Computed values

Q: What does DFT (r2SCAN) give for an O atom (bonded to 1 Ga and 2 Zn; 2.86 Å from the defect) at an O vacancy holding two H (charge +2; as one H on metal and a hydroxyl; the missing O was bonded to 3 In and 1 Zn; nearest metals Zn at 1.7 Å, In at 2.2 Å, In at 2.3 Å, In at 2.5 Å and Zn at 3.0 Å) in amorphous InGaZnO4 (remark: not checked against measurements; a learned potential made the glass; without the cell's charged background, about 0.2 eV higher per unit of positive charge; with the core hole its sign may differ)?
A: The initial-state O 1s binding-energy shift (relative to its element's mean in the defect-free film) is 0.31 eV and the initial-state O 1s binding-energy shift (relative to the same atom without the defect) is -0.11 eV.

Task: estimate the PBEsol ΔSCF on HSE06 geometries result for a Si atom (bonded to 1 H at 1.68 Å and 4 Si at 2.35 to 2.51 Å; bonded to the added H; 7.8 Å into the Si from the interface) at interstitial H (charge -1; 8.8 Å into the Si from the interface) in a stack of SiO2 on Si(001) under 1.5% biaxial tension (remark: atoms' shifts narrowly missed their lab check; one small model of the interface; the frozen core made Si's shifts 12% too large in test molecules).
Answer: core-level Si 2p binding-energy shift (relative to the same atom without the defect) -0.41 eV, initial-state part of the Si 2p shift (relative to the same atom without the defect) -0.42 eV and final-state (screening) part of the Si 2p shift (relative to the same atom without the defect) 0.01 eV

Task: estimate the RPBE//r²SCAN+rVV10 result for the reaction Cl* + H* → HCl(g) (recombinative desorption) at the two atoms of one dimer (Si-Cl and Si-H) on otherwise clean Si(001)-2×1, strained by −1.5% in its plane (2.29 nm² cell) (remark: not checked against measurements).
Answer: reaction energy (to the separated products) 2.27 eV

Task: estimate the ωB97M-V//PBE0-D3(BJ) result for the gas-phase reaction Zr(NiPr2)4 → ZrH(NiPr2)3 + iPrN=CMe2 (remark: not checked against measurements).
Answer: reaction enthalpy at 298 K 136.9 kJ/mol, Gibbs energy of reaction at 298 K and 1 bar 68 kJ/mol, Gibbs energy of reaction at 500 K and 1 bar 21 kJ/mol and Gibbs energy of reaction at 700 K and 1 bar -24 kJ/mol

Task: estimate the DFT (PBEsol) result for a single Co adatom on the Cu(111) surface whose outermost layer is one-quarter Si (remark: not checked against measurements; the added element's arrangement is assumed).
Answer: hopping diffusion barrier in the easiest direction 0.668 eV and barrier for exchange with a surface atom 0.969 eV

Q: What does optB88-vdW//rev-vdW-DF2 give for the CCHCHCC adsorbate on the Al/Rh-terminated RhAl(110) facet (remark: the same calculation in rev-vdW-DF2 missed its lab check)?
A: The formation energy (against CH4(g) and H2(g)) is 7.41 eV.

Task: estimate the detailed balance with unit sticking on RPBE//rev-vdW-DF2 result for SiClI3* on Si-terminated Mo3Si(110) (remark: the same calculation in rev-vdW-DF2 missed its lab check on binding energies; some starts fell apart, so it may be short-lived).
Answer: log10 of the desorption rate constant in s⁻¹ (200 °C) 9.3, log10 of the desorption rate constant in s⁻¹ (300 °C) 10.7 and log10 of the desorption rate constant in s⁻¹ (400 °C) 11.6

Q: What does hybrid DFT (HSE06) give for Si_Hf in the W(110)/a-HfO2/W(110) stack with 6.2 excess O per nm² (site in the amorphous HfO2 film with 7 O bonds, 3.2 Å from the electrode's outermost plane at interface 1, 8.8×10¹³ cm⁻²) (remark: one site in one model)?
A: The number of Bader electrons that the electrode gains from the defect is 0.14 and the Bader charge of the Si atom is 3.29 e.

Task: estimate the ωB97M-V//ωB97X-D3(BJ) result for gaseous YCl2(SH) (name: dichloro(sulfanyl)yttrium).
Answer: Y 5s share of the extra electron's orbital in the relaxed anion 42 %, Y 4d share of the extra electron's orbital in the relaxed anion 35 %, share of the extra electron's orbital in the relaxed anion that lies outside the free atoms' occupied shells 20 % and root-mean-square radius of the extra electron's orbital in the relaxed anion 2.1 Å

Q: What does ωB97M-V//r²SCAN+rVV10 give for the reaction BuSH → SBu* + H* (by S-H scission, opening one of the surface's Si-N bonds; BuSH = butanethiol) on amorphous Si3N4 with 4.3 NH2 and 4.3 NH per nm² (1.16 nm² cell) (remark: not checked against measurements; its edge-sharing tetrahedra may be unusually reactive; one patch of a glass that a learned potential made; the slab has a lower form)?
A: The reaction energy (from the separated reactants to the adsorbed products) is -0.73 eV.

Q: What does r²SCAN+rVV10 give for ferroelectric t-BaTiO3(001) (P4mm) between (001)-oriented platinum plates with no voltage across them (25 cation planes thick, ending in TiO2, fcc Pt strained to fit the film, abrupt single-domain model) (remark: not checked against measurements; carriers spilled into the film in r2SCAN+rVV10, so barriers and fields reflect a pinned band edge, not the interface)?
A: The out-of-plane polarization in the film's middle as a share of the bulk's is 85 %.

Task: estimate the r²SCAN+rVV10 result for the ligand transfer F* + Ga(NMe2)3 → NMe2* + GaF(NMe2)2, which hands NMe2 to a top Hf atom (originally bonded to 5 F and 3 O) on fluorinated (-111) surface of monoclinic HfO2 with 18.3 F atoms per nm² (1.31 nm² surface cell) (remark: the starting site has a lower form; the surface is metastable, as it has a lower form).
Answer: N-Hf distance at the transition state (a bond that the reaction forms) 2.02 Å, Ga-F distance at the transition state (a bond that the reaction forms) 1.90 Å, Ga-N distance at the transition state (a bond that the reaction breaks) 2.87 Å, F-Hf distance at the transition state (a bond that the reaction breaks) 2.06 Å and lower bound on the transition state's imaginary frequency 63 cm-1